When TiNi2Ga (P4/mmm, #123) ((001) plane strained biaxially by +1.6%, remaining dimensions unchanged) is calculated with HSE06, the density of states within about 0.2 eV of the Fermi level is 0.517 states/eV per atom and the mean Fermi velocity is 3.743 10⁵ m/s.